Computed values

At the r²SCAN level, GeTe [R3m] (polar rhombohedral structure, in tension along [10-10], other stresses relaxed) shows a transverse strain (perpendicular to the load and to [-12-10], at 1% tensile strain) of -0.4 %, a transverse strain (perpendicular to the load and to [-12-10], at 1.75% tensile strain) of -0.8 % and a transverse strain (perpendicular to the load and to [-12-10], at 2.1% tensile strain) of -0.7 %. At the r²SCAN level, GaAs [#216] (uniaxial tension along [111] superimposed on a constant hydrostatic tensile stress of 2 GPa, other stress components relaxed, stress and strain relative to the hydrostatic state) shows a transverse strain (along [1-10], at 1% tensile strain) of -0.1 %, a transverse strain (along [1-10], at 2.5% tensile strain) of -0.3 %, a transverse strain (along [1-10], at 5% tensile strain) of -0.6 %, a transverse strain (along [1-10], at 7.5% tensile strain) of -0.8 %, a transverse strain (along [1-10], at 10% tensile strain) of -0.9 % and a transverse strain (along [1-10], at 12.5% tensile strain) of -1.0 %. According to r²SCAN, TaN [#187] (WC-type phase, preloaded to 2 GPa in hydrostatic tension, then stretched along [2-1-10], other stresses kept at their preload values, stress and strain measured from the preloaded state) has a transverse strain (perpendicular to the load and to [0001], at 15% tensile strain) of -3.9 %, a transverse strain (perpendicular to the load and to [0001], at 17.5% tensile strain) of -4.6 %, a transverse strain (perpendicular to the load and to [0001], at 20% tensile strain) of -5.2 %, a transverse strain (perpendicular to the load and to [0001], at 22.5% tensile strain) of -6.1 %, a transverse strain (perpendicular to the load and to [0001], at 25% tensile strain) of -7.1 % and a transverse strain (perpendicular to the load and to [0001], at 27.5% tensile strain) of -8.1 %. According to r²SCAN, Cu [#225] (stretched along [100], otherwise unconstrained) has a transverse strain (perpendicular to the load and to [010], at 1% tensile strain) of -0.4 %, a transverse strain (perpendicular to the load and to [010], at 2.5% tensile strain) of -1.0 %, a transverse strain (perpendicular to the load and to [010], at 5% tensile strain) of -1.8 % and a transverse strain (perpendicular to the load and to [010], at 7.5% tensile strain) of -2.6 %. At the GGA-PBEsol level, Ni [#225] (stretched along [110], otherwise unconstrained) shows a transverse strain (along [001], at 10% tensile strain) of -6.9 % and a transverse strain (along [001], at 12.5% tensile strain) of -9.3 %. At the r²SCAN level, NiAl [#221] (stretched along [110], otherwise unconstrained) (remark: past the first instability in r2SCAN) shows a transverse strain (perpendicular to the load and to [001], at 10% tensile strain) of 0.9 %, a transverse strain (perpendicular to the load and to [001], at 12.5% tensile strain) of 0.9 %, a transverse strain (perpendicular to the load and to [001], at 15% tensile strain) of 1.0 %, a transverse strain (perpendicular to the load and to [001], at 17.5% tensile strain) of 0.9 %, a transverse strain (perpendicular to the load and to [001], at 20% tensile strain) of 0.8 % and a transverse strain (perpendicular to the load and to [001], at 22.5% tensile strain) of 0.7 %. According to r²SCAN, NiSi [#62] (MnP-type, b < a < c, uniaxial tension along [010], all other stress components relaxed) has a transverse strain (perpendicular to the load and to [100], at 18.8% tensile strain) of -14.4 % and a transverse strain (perpendicular to the load and to [100], at 20% tensile strain) of -15.4 %. According to r²SCAN, RuSi [#221] (stretched along [111], otherwise unconstrained) has a transverse strain (perpendicular to the load and to [1-10], at 1% tensile strain) of -0.4 %, a transverse strain (perpendicular to the load and to [1-10], at 2.5% tensile strain) of -0.8 %, a transverse strain (perpendicular to the load and to [1-10], at 5% tensile strain) of -1.6 % and a transverse strain (perpendicular to the load and to [1-10], at 7.5% tensile strain) of -2.2 %. According to r²SCAN, Al [#225] (compressive loading in the [110] direction, uniaxial stress state) (remark: past the peak, where the crystal may have given way; past the first instability in r2SCAN) has a transverse strain (along [001], at 25.5% compressive strain) of -4.0 %. At the r²SCAN level, an ordered substitutional alloy with Mg occupying 1/8 of the Al sites in AlN [#186] (wurtzite-type, uncharged Al7MgN8 cell in space group P3m1, [0001] tensile loading with all other stresses relaxed to zero) shows a transverse strain (along [2-1-10], at 14.2% tensile strain) of -1.7 %, a transverse strain (along [2-1-10], at 14.7% tensile strain) of -1.7 %, a transverse strain (along [2-1-10], at 15% tensile strain) of -1.7 % and a transverse strain (along [2-1-10], at 15.3% tensile strain) of -1.7 %. According to r²SCAN, InP [#216] (constant hydrostatic P = 8 GPa, tension ∥ [100], other σ_ij relaxed, σ and ε referenced to the state under P alone) (remark: past the first instability in r2SCAN) has a transverse strain (along [010], at 33.8% tensile strain) of -10.6 % and a transverse strain (along [010], at 35% tensile strain) of -11.3 %. At the r²SCAN level, LiNbO3 [R3c] (LiNbO3-type structure, in compression along [10-10], other stresses relaxed) shows a transverse strain (perpendicular to the load and to [-12-10], at 0.8% compressive strain) of 0.2 %, a transverse strain (perpendicular to the load and to [-12-10], at 2% compressive strain) of 0.5 %, a transverse strain (perpendicular to the load and to [-12-10], at 4% compressive strain) of 1.0 %, a transverse strain (perpendicular to the load and to [-12-10], at 6% compressive strain) of 1.6 %, a transverse strain (perpendicular to the load and to [-12-10], at 8% compressive strain) of 2.3 % and a transverse strain (perpendicular to the load and to [-12-10], at 10% compressive strain) of 3.0 %. At the r²SCAN level, W [#229] (stretched along [100], otherwise unconstrained) shows a transverse strain (along [010], at 15% tensile strain) of -4.4 %, a transverse strain (along [010], at 17.5% tensile strain) of -5.3 % and a transverse strain (along [010], at 20% tensile strain) of -6.3 %. At the r²SCAN level, Ge [Fd-3m] (in tension along [111], other stresses relaxed) shows a transverse strain (along [1-10], at 1% tensile strain) of -0.1 %, a transverse strain (along [1-10], at 2.5% tensile strain) of -0.3 %, a transverse strain (along [1-10], at 5% tensile strain) of -0.6 %, a transverse strain (along [1-10], at 7.5% tensile strain) of -0.8 %, a transverse strain (along [1-10], at 10% tensile strain) of -1.0 % and a transverse strain (along [1-10], at 12.5% tensile strain) of -1.1 %. According to r²SCAN, Si3N4 [#176] (β-Si3N4 structure, uniaxial compression along [2-1-10], all other stress components relaxed) has a transverse strain (perpendicular to the load and to [0001], at 12% compressive strain) of 4.7 %, a transverse strain (perpendicular to the load and to [0001], at 14% compressive strain) of 5.4 % and a transverse strain (perpendicular to the load and to [0001], at 14.2% compressive strain) of 5.5 %. At the r²SCAN level, MoSi2 [#139] (C11b crystal, compressed along [110], cell otherwise free to relax) (remark: past the first instability in r2SCAN) shows a transverse strain (along [001], at 16% compressive strain) of 6.4 %, a transverse strain (along [001], at 18% compressive strain) of 8.9 %, a transverse strain (along [001], at 19% compressive strain) of 10.4 % and a transverse strain (along [001], at 20% compressive strain) of 12.5 %. At the r²SCAN level, Al2O3 [#167] (corundum phase, [10-10] compression, transverse and shear stresses relaxed) shows a transverse strain (along [-12-10], at 0.8% compressive strain) of 0.2 %, a transverse strain (along [-12-10], at 2% compressive strain) of 0.6 %, a transverse strain (along [-12-10], at 4% compressive strain) of 1.2 %, a transverse strain (along [-12-10], at 6% compressive strain) of 1.7 %, a transverse strain (along [-12-10], at 8% compressive strain) of 2.2 % and a transverse strain (along [-12-10], at 10% compressive strain) of 2.7 %. At the r²SCAN level, CoSi2 [#225] (C1 (fluorite) structure, pulled along [111] with a hydrostatic tensile preload held at 2 GPa, other stresses relaxed, stress and strain net of the preload) shows a transverse strain (perpendicular to the load and to [1-10], at 1% tensile strain) of -0.3 %, a transverse strain (perpendicular to the load and to [1-10], at 2.5% tensile strain) of -0.7 %, a transverse strain (perpendicular to the load and to [1-10], at 5% tensile strain) of -1.4 %, a transverse strain (perpendicular to the load and to [1-10], at 7.5% tensile strain) of -2.2 % and a transverse strain (perpendicular to the load and to [1-10], at 8.8% tensile strain) of -2.6 %. At the r²SCAN level, SiO2 [P3121] (α-quartz structure, in tension along [2-1-10], other stresses relaxed) shows a transverse strain (perpendicular to the load and to [01-10], at 30% tensile strain) of -11.9 % and a transverse strain (perpendicular to the load and to [01-10], at 32.5% tensile strain) of -13.0 %. According to r²SCAN, Si [Fd-3m] (in tension along [111], other stresses relaxed) has a transverse strain (perpendicular to the load and to [1-10], at 1% tensile strain) of -0.2 %, a transverse strain (perpendicular to the load and to [1-10], at 2.5% tensile strain) of -0.4 %, a transverse strain (perpendicular to the load and to [1-10], at 5% tensile strain) of -0.7 %, a transverse strain (perpendicular to the load and to [1-10], at 7.5% tensile strain) of -1.0 %, a transverse strain (perpendicular to the load and to [1-10], at 10% tensile strain) of -1.2 % and a transverse strain (perpendicular to the load and to [1-10], at 12.5% tensile strain) of -1.4 %. According to r²SCAN, C [Fd-3m] (in tension along [210], other stresses relaxed) (remark: past the first instability in r2SCAN) has a transverse strain (perpendicular to the load and to [001], at 20% tensile strain) of -0.2 %, a transverse strain (perpendicular to the load and to [001], at 22.5% tensile strain) of -0.1 %, a transverse strain (perpendicular to the load and to [001], at 25% tensile strain) of -0.1 %, a transverse strain (perpendicular to the load and to [001], at 27.5% tensile strain) of -0.1 % and a transverse strain (perpendicular to the load and to [001], at 30% tensile strain) of -0.1 %. At the r²SCAN level, Ta [#229] (constant hydrostatic P = 4 GPa, tension ∥ [111], other σ_ij relaxed, σ and ε referenced to the state under P alone) (remark: the structure may change to another form before the highest stress) shows a transverse strain (perpendicular to the load and to [1-10], at 9.4% tensile strain) of -3.2 %, a transverse strain (perpendicular to the load and to [1-10], at 10% tensile strain) of -3.4 %, a transverse strain (perpendicular to the load and to [1-10], at 12.5% tensile strain) of -4.2 %, a transverse strain (perpendicular to the load and to [1-10], at 15% tensile strain) of -4.8 %, a transverse strain (perpendicular to the load and to [1-10], at 17.5% tensile strain) of -5.3 % and a transverse strain (perpendicular to the load and to [1-10], at 20% tensile strain) of -5.8 %. At the r²SCAN level, Ag [#225] (stretched along [110], otherwise unconstrained) shows a transverse strain (along [001], at 8.8% tensile strain) of -7.7 % and a transverse strain (along [001], at 10% tensile strain) of -9.0 %. At the r²SCAN level, TiN [#225] (compressive loading in the [100] direction, uniaxial stress state) (remark: past the first instability in r2SCAN) shows a transverse strain (along [010], at 14% compressive strain) of 3.3 %, a transverse strain (along [010], at 16% compressive strain) of 3.9 %, a transverse strain (along [010], at 18% compressive strain) of 4.9 %, a transverse strain (along [010], at 20% compressive strain) of 5.7 %, a transverse strain (along [010], at 22% compressive strain) of 6.5 % and a transverse strain (along [010], at 24% compressive strain) of 7.7 %.